{"compound": "tetragonal Pt2SeI2", "space_group": "I-4m2", "method": "r2SCAN+rVV10", "E_f [eV atom⁻¹]": -0.18}
{"compound": "cubic cerium rhodium silicide (Ce4Rh12Si)", "space_group": "Im-3m", "method": "DFT-PBEsol", "log₁₀ T_Kondo (in K)": 4.2, "Kondo-model probability of an empty cerium 4f shell [%]": 50, "mean hybridisation ⟨Δ_4f⟩ from −3 to 0 eV relative to EF [meV]": 373}